r2SCAN run on As2 In7 P2 Sb3 (space group I-4m2), V(Sb)^{0} (site 2 of 2), 28-atom cell, from the pure elements finished: defect formation energy = 2.47 eV
r2SCAN+D3(BJ) run on Mo3 Nb1 Se8 (space group P-6m2), V(Mo)^{0} (site 1 of 2), 36-atom cell, from the pure elements finished: defect formation energy = 5.76 eV
HSE06 run on Au4 Bi3 In4 Sb1 (space group Cm), In(i)^{0}, 36-atom cell, from the pure elements (remark: doubtful: it includes the strain energy of another functional's geometry) finished: defect formation energy = 1.53 eV
PBEsol run on As3 P1 S3 Y8 (space group R-3m), P(S)^{0}, 30-atom cell, from the pure elements finished: defect formation energy = 0.93 eV
MACE-MPA-0 (machine-learned potential) run on Ti3InO (space group Cmcm), neutral Ti-on-In antisite, 30-atom cell, from the pure elements finished: defect formation energy = 0.20 eV
r2SCAN run on In1 N7 Sc4 Y2 (space group C2/m), Y(Sc)^{0} (site 2 of 2), 42-atom cell, from the pure elements finished: defect formation energy = 0.54 eV
HSE06 run on Bi1 Cu6 O8 (space group Fm-3m), V(O)^{0}, 30-atom cell, from the pure elements (remark: doubtful: it includes the strain energy of another functional's geometry) finished: defect formation energy = 0.93 eV
PBEsol run on SnPtS3Se (space group C2/m), neutral Pt-on-Sn antisite (next to 4 S and 2 Se), 48-atom cell, from the pure elements finished: defect formation energy = -0.09 eV
HSE06 run on Cd4 Hg1 Se1 Te4 (space group Cm), V(Te)^{0} (next to 4 Cd), 30-atom cell, from the pure elements (remark: doubtful: it includes the strain energy of another functional's geometry) finished: defect formation energy = 2.94 eV
HSE06 run on Al1 Ga7 N6 P2 (space group Cm), V(N)^{0} (site 2 of 6), 32-atom cell, from the pure elements (remark: doubtful: it includes the strain energy of another functional's geometry) finished: defect formation energy = 4.26 eV
HSE06 run on As3 Ga7 P4 (space group Cm), As(Ga)^{0} (site 7 of 7), 42-atom cell, from the pure elements (remark: doubtful: it includes the strain energy of another functional's geometry) finished: defect formation energy = 2.80 eV
vdW-DF-cx run on Cd1 S3 Zn2 (space group Imm2), Zn(Cd)^{0}, 30-atom cell, from the pure elements (remark: doubtful: it includes the strain energy of another functional's geometry) finished: defect formation energy = -0.34 eV
PBEsol run on H1 K1 Pd1 (space group Cmcm), V(K)^{0}, 36-atom cell, from the pure elements (remark: doubtful) finished: defect formation energy = 2.32 eV
SevenNet-0 (machine-learned potential) run on La2 Rh4 Sb3 Y1 (space group P-4m2), Y(Rh)^{0} (site 2 of 3), 30-atom cell, from the pure elements finished: defect formation energy = 0.51 eV
r2SCAN run on Fe1 V11 (space group C2/m), Vac(V)^{0} (site 2 of 5), 24-atom cell, Fe-rich finished: defect formation energy = 2.93 eV
PBEsol run on Pd5AgSn3 (space group P63/mcm), neutral Pd vacancy (11-fold site), 36-atom cell, from the pure elements finished: defect formation energy = 0.78 eV
r2SCAN run on Ba3 Nb2 O9 Y1 (space group P-3m1), V(Nb)^{0}, 30-atom cell, from the pure elements finished: defect formation energy = 13.07 eV
LDA run on Ga1 In1 S1 Se1 (space group Pmn2_1), V(Ga)^{0}, 32-atom cell, from the pure elements (remark: doubtful: it includes the strain energy of another functional's geometry) finished: defect formation energy = 3.30 eV
PBEsol run on Au1 Pd4 Pt3 (space group C2/m), Au(Pd)^{0} (next to 3 Au, 4 Pd and 5 Pt), 32-atom cell, from the pure elements finished: defect formation energy = 0.13 eV
r2SCAN run on Ba2Pt3CuGe4 (space group P-4m2), neutral Pt-on-Ge antisite (site 2 of 3), 30-atom cell, from the pure elements finished: defect formation energy = 0.77 eV
optPBE-vdW run on RbKAgP (space group Amm2), neutral Ag vacancy, 32-atom cell, from the pure elements (remark: doubtful: it includes the strain energy of another functional's geometry) finished: defect formation energy = 1.43 eV
r2SCAN run on Ga5 In1 P6 (space group P-4m2), Ga(P)^{0} (site 2 of 3), 24-atom cell, from the pure elements finished: defect formation energy = 2.26 eV
SevenNet-0 (machine-learned potential) run on ZrAg3S4 (space group P-43m), neutral Ag vacancy, 32-atom cell, from the pure elements finished: defect formation energy = 1.33 eV
r2SCAN run on Cr4 Hf1 W1 (space group F-43m), V(W)^{0}, 24-atom cell, from the pure elements finished: defect formation energy = 4.55 eV
HSE06 run on Nb1 Rh3 Ti2 (space group P4/mmm), Rh(Ti)^{0}, 24-atom cell, from the pure elements (remark: doubtful: it includes the strain energy of another functional's geometry) finished: defect formation energy = 0.89 eV
LDA run on Bi1 Sb1 Sn1 Te4, Te(Sb)^{0} in a sheet, 28-atom cell, from the pure elements (remark: doubtful: it includes the strain energy of another functional's geometry) finished: defect formation energy = 1.12 eV
PBEsol run on Sr3Al2MoO9 (space group P-3m1), neutral Mo-on-Al antisite, 45-atom cell, from the pure elements finished: defect formation energy = 2.89 eV
HSE06 run on CaRuO4 (space group I41), neutral Cu interstitial, 24-atom cell, from the pure elements finished: defect formation energy = 0.33 eV
LDA run on Al3 Cu3 Ni2 (space group P-62m), V(Cu)^{0}, 24-atom cell, from the pure elements (remark: doubtful: it includes the strain energy of another functional's geometry) finished: defect formation energy = 1.21 eV
MACE-MPA-0 (machine-learned potential) run on Ba2 O6 Sn1 Zr1 (space group P4/mmm), V(Ba)^{0}, 30-atom cell, from the pure elements finished: defect formation energy = 7.90 eV
r2SCAN run on As4 Ca3 Cu2 Ni2 (space group P-3m1), V(Cu)^{0}, 33-atom cell, from the pure elements finished: defect formation energy = 0.51 eV
LDA run on Au5 Ga2 La1 Sn1 (space group P4/mmm), V(Au)^{0} (8-fold site), 36-atom cell, from the pure elements (remark: doubtful: it includes the strain energy of another functional's geometry) finished: defect formation energy = 0.96 eV